Calculated properties

[r2SCAN meta-GGA] Fe5Co6Ga (space group Cmmm): average DOS within approximately ±0.4 eV of the Fermi level = 0.274 states/eV per atom, DOS spin polarization near EF = 9.18 %, largest single-site spin moment (m_max) = 3.091 μB
[SG4] In5BAlP7 (space group R3m): average DOS within approximately ±0.4 eV of the Fermi level = 0.052 states/eV per atom
[r2SCAN meta-GGA] CrPd5Te (space group P4/mmm): average DOS within approximately ±0.4 eV of the Fermi level = 0.704 states/eV per atom, largest single-site spin moment (m_max) = 3.711 μB
[r2SCAN meta-GGA] Ni2AgS4 (space group P2/m), at 9 GPa: average DOS within approximately ±0.4 eV of the Fermi level = 0.361 states/eV per atom
[r2SCAN meta-GGA] SrCa3MgIn3 (space group R-3m), R-3m order with 25% unlike pairs: average DOS within approximately ±0.4 eV of the Fermi level = 0.492 states/eV per atom, E − E(R3m order, 50% unlike pairs) = 0.705 meV per atom
[BEEF-vdW] MnFeGe2 (space group P4/mmm), P4/mmm order with 33% unlike pairs: average DOS within approximately ±0.4 eV of the Fermi level = 0.768 states/eV per atom, DOS spin polarization near EF = -37.14 %, largest single-site spin moment (m_max) = 0.829 μB
[GGA-PBEsol] Hf2TiVO8 (space group Pmm2), -0.8% uniaxial strain along [010]: average DOS within approximately ±0.4 eV of the Fermi level = 0.247 states/eV per atom, DOS spin polarization near EF = 84.40 %, largest single-site spin moment (m_max) = 0.928 μB, strain energy Es = 0.649 meV per atom, uniaxial stress (+ tensile, − compressive) = -1.945 GPa
[GGA-PBEsol] Ta2Si5C4Ge3 (space group R3m), at 1 GPa: average DOS within approximately ±0.4 eV of the Fermi level = 0.393 states/eV per atom
[r2SCAN meta-GGA] V8CrMo3 (space group C2/m): average DOS within approximately ±0.4 eV of the Fermi level = 1.098 states/eV per atom
[DFT-LDA] CoRu5Sn6 (space group C2/m), +2.4% biaxial strain in the (001) plane, other dimensions held: average DOS within approximately ±0.4 eV of the Fermi level = 1.217 states/eV per atom, DOS spin polarization near EF = -20.02 %, largest single-site spin moment (m_max) = 1.030 μB
[GGA-PBEsol] Eu2Rh2Al8SiGe3 (space group I4mm), at 8 GPa: average DOS within approximately ±0.4 eV of the Fermi level = 0.569 states/eV per atom, largest single-site spin moment (m_max) = 6.501 μB
[r2SCAN meta-GGA] Sb2CrO2S3 (space group I4/mmm), spins ferromagnetic: average DOS within approximately ±0.4 eV of the Fermi level = 0.383 states/eV per atom, DOS spin polarization near EF = 22.82 %, largest single-site spin moment (m_max) = 3.027 μB